DFT results

monoclinic C₂₀H₁₂Cl₄N₂ [P2₁/c, No. 14]; HSE06; calculated bandgap energy 2.8 eV